First-principles data

Q: What does r²SCAN+rVV10 give for Bi17As2 [R3m, no. 160]?
A: The net magnetization is 0.00 μB per atom.

Q: What does DFT-PBEsol give for rock-salt LaTe [Fm-3m] (wavelength: 633, thickness: 10)?
A: The a* − b* is 11.

Task: estimate the r²SCAN+rVV10 result for stannite Cu2CdSiTe4.
Answer: volume per atom 27.6 Å3/atom

Task: estimate the r²SCANh result for Mo2Si2O7 [C2/m, no. 12].
Answer: formation energy -2.41 eV per atom

Q: What does hybrid DFT (HSE06) give for CdMn4S5 [I4/m, no. 87]?
A: The theoretical band gap E_g is 2.47 eV.

Q: What does r²SCAN+U give for the (10-1) surface plane of K5CuO2(O2) [Cc, no. 9] (remark: may be polar)?
A: The surface energy is 0.40 J m⁻².

Q: What does r²SCAN+U give for triclinic FeVO4 [P-1, no. 2]?
A: The net magnetization is 0.00 μB per atom.

Q: What does r²SCAN+rVV10 give for LaBi2 [I4/mmm]?
A: The mass density is 8.31 g/cm³, the energy above the convex hull of competing phases is 177 meV per atom, the E_coh is 3.79 eV per atom and the total DOS at the Fermi energy is 0.40 per eV per atom.

When Al2O3 (R-3c) is measured, the density is 3.9 g/cm³ (Dupont fibre). When Al2O3 (phase not stated) is measured, the cohesive energy is 3076 kJ/mol (298 K, standard enthalpy of atomisation).
Task: estimate the DFT (r2SCAN) result for Al2O3 [C2/m, no. 12].
Answer: mass density 3.15 g/cm³, energy above the convex hull of competing phases 57 meV per atom and E_coh 6.39 eV per atom

Q: What does DFT (r2SCAN) give for a (01-12)-oriented corundum-type V2O3 surface?
A: The surface energy is 1.38 J m⁻².

Q: What does DFT (r2SCAN) give for KHg2AlTe4 [C222_1, no. 20]?
A: The formation energy is -0.54 eV per atom.

Task: estimate the Boltzmann equation in PET-MAD, on a structure that the potential relaxed and DFT didn't result for Na2MgNbS2F3 [P-6m2, no. 187] (temperature: 300).
Answer: off-diagonal share of the lattice thermal conductivity at room temperature in an MLIP-based BTE calculation 3.49 %, 4-phonon scattering normalised by total scattering for heat-transporting modes at room temperature (phonon Boltzmann equation, MLFF) 10.9 %, thermal-conductivity-weighted median phonon mean free path at room temperature from the BTE with a machine-learning interatomic potential 14.6 nm, a-axis lattice thermal conductivity at room temperature (BTE, machine-learned potential) 7.73 W/(m·K), lattice thermal conductivity along the b axis at room temperature from the Boltzmann transport equation with a machine-learning potential 7.73 W/(m·K) and lattice thermal conductivity along the c axis at room temperature (BTE, MLIP) 2.81 W/(m·K)

Task: estimate the Boltzmann equation in the hybrid HSE06 result for CuBO2 [I-42d, no. 122] (temperature: 300).
Answer: average lattice thermal conductivity at room temperature (HSE06) 8.8 W/(m·K), lattice contribution to the thermal conductivity at room temperature, minimized over direction (Boltzmann equation, HSE06 hybrid functional) 8.50 W/(m·K), lattice thermal conductivity anisotropy ratio κ_max/κ_min at room temperature (BTE, HSE06) 1.10, average fractional linewidth Γ/ω at room temperature from the HSE06 phonon BTE 2.97 % and HSE06 BTE fraction of phonon thermal conductivity arising from intermode tunneling at room temperature 6.01 %

Q: What does vdW-DF-cx give for TlY2Te4 [R-3m]?
A: The volume per atom is 33.2 Å3/atom.

Q: What does r²SCAN+U, with independent particles give for TiO [P-6m2, no. 187]?
A: The optical constant k of the film at 365 nm is 3.06 and the optical constant n of the film at a wavelength of 365 nm is 1.87.

Task: estimate the hybrid DFT (HSE06) result for BiAsO4 [I4_1/amd, no. 141].
Answer: theoretical band gap E_g 4.86 eV

Task: estimate the r²SCAN+U result for Na6Cu3MnTi2O12 [C2/m, no. 12].
Answer: net magnetization 0.00 μB per atom

Task: estimate the DFT (r2SCAN) result for ThNiPb [F-43m, no. 216].
Answer: volume per atom 24.2 Å3/atom

Q: What does DFT (r2SCAN) give for ZrNb2C3 [P-3m1, no. 164]?
A: The phonon-limited resistivity at room temperature along the most conductive direction (r2SCAN) is 40.74 micro-ohm cm, the r2SCAN electrical resistivity anisotropy ratio (max/min) is 1.21, the phonon contribution to the resistivity at 77 K (Ziman formula, r2SCAN meta-GGA) is 5.49 micro-ohm cm, the phonon-limited (1/ρ)(dρ/dT) at room temperature from r2SCAN is 0.409 % per K, the τ_Drude (300 K, r2SCAN) is 5.1 fs and the ħω_p (r²SCAN) is 4.70 eV.

Q: What does hybrid DFT (HSE06) give for SrTeO3 [Pbcn, no. 60]?
A: The theoretical band gap E_g is 4.60 eV.

Q: What does r²SCAN+rVV10 give for a (0001)-oriented PtHg2 surface [P-3m1, no. 164]?
A: The surface energy is 0.52 J m⁻².

Task: estimate the DFT (r2SCAN) result for GdAlNb2O6 [C2/m, no. 12].
Answer: formation energy -3.08 eV per atom

Q: What does DFT (r2SCAN) give for ordered Sc0.5In0.5N [P-6m2, no. 187] (temperature: 300)?
A: The r2SCAN Boltzmann-transport lattice thermal conductivity κ_l along the best-conducting direction at room temperature is 37.89 W/(m·K), the directionally averaged lattice thermal conductivity κ_l at room temperature for a monoisotopic composition (Peierls–Boltzmann equation, r2SCAN) is 30.66 W/(m·K), the four-phonon contribution to the total scattering rate of heat-carrying phonons at room temperature (r2SCAN) is 6 %, the phonon mean free path at 50% cumulative lattice thermal conductivity at room temperature (BTE, r2SCAN) is 130.0 nm, the κ_L along a at room temperature (BTE, r2SCAN) is 26.97 W/(m·K) and the b-axis lattice thermal conductivity at room temperature from the Boltzmann transport equation with r2SCAN is 26.97 W/(m·K).

Q: What does DFT (r2SCAN) give for Ag3PbGe4P6 [Fmm2]?
A: The mass density is 5.78 g/cm³, the energy above the convex hull of competing phases is -1 meV per atom and the E_coh is 3.43 eV per atom.

Q: What does r²SCAN with the gap of HSE06, with independent particles give for Ba4La4AlTi7O21N3 [P1] (gap: HSE06)?
A: The film thickness required to reach an optical density of 3 at 193 nm is 93 nm, the optical constant n of the film at a wavelength of 193 nm is 2.20 and the optical constant k of the film at 193 nm is 1.13.

Task: estimate the Boltzmann equation in r²SCAN+U result for ZnNiO2 [P4/mmm] (temperature: 300, grain: 20).
Answer: mean relative phonon linewidth at room temperature (BTE, r2SCAN+U) 3.20 % and coherence fraction κ_C/κ_L at room temperature (r2SCAN+U, BTE) 1.84 %

Q: What does DFT (r2SCAN) give for a (001)-oriented Pr2BC2 surface [C2/m, no. 12]?
A: The work function Φ is 3.40 eV.

Q: What does r²SCAN+U give for Pt2VO6 [P2/m, no. 10]?
A: The formation energy is -1.30 eV per atom.

Task: estimate the r²SCAN+rVV10 result for Li3Ti8Co8NiSn3Sb5 [R3m, no. 160].
Answer: volume per atom 15.0 Å3/atom

Q: What does Meep, on r²SCAN give for Hf2CN [R-3m]?
A: The WGP extinction ratio at λ = 193 nm is 31.5 dB and the wire-grid pass-axis transmission (193 nm) is 26 %.

Q: What does DFT (r2SCAN) give for Li2Hg [P6_222, no. 180]?
A: The formation energy is -0.31 eV per atom.

Q: What does DFT (r2SCAN) give for Ra3Sc2IrO9 [P-3m1, no. 164]?
A: The formation energy is -2.76 eV per atom.